Simulation summary

crystal & symmetry & theory & remark & ΔH_f [eV per atom] \\
\hline
cubic TiAu₃ & Pm3̄m & PBEsol & - & -0.1 \\
Zr2NbCo2 & Immm & OFR2 & doubtful: it includes the strain energy of another functional's geometry & -0.2 \\
rhombohedral CdZn₄S₂Te₃ & R3m & rMS-RPBEl & - & -0.5 \\
orthorhombic AgInSn & Ima2 & LDA & - & 0.0 \\
RuPdGa2 & Fm-3m & MACE-MPA-0 (machine-learned potential) & - & -0.5 \\
rhombohedral Be₃CdSeTe₃ & R3m & TM & - & -0.3 \\
AgAsO3 & C2/m & AM05 & doubtful: it includes the strain energy of another functional's geometry & -0.8 \\
kesterite-type CZGeS & - & rev-vdW-DF2 & - & -0.6 \\
tetragonal SrNiRuGe₂ & I4̄m2 & r2SCAN+rVV10 & - & -0.5 \\
cubic K₂ScO₆Cl & Fm3̄m & RPA@r2SCAN & - & -1.0 \\
Ti2WSi2 & P4/mbm & SevenNet-0 (machine-learned potential) & - & -0.7 \\
tetragonal La₂InCd & P4/mmm & r²SCAN & - & -0.5 \\
monoclinic In₂SnGeTe₄ & P2/m & mBEEF & doubtful: it includes the strain energy of another functional's geometry & -0.2 \\
tetragonal Hf₅Au & P4/mmm & HSE06 & - & -0.2 \\
CsK2Au3Bi2 & R-3m & LAK & - & -0.5 \\
hexagonal Ta₄NbVN₆ & P6̄ & LDA & - & -1.5 \\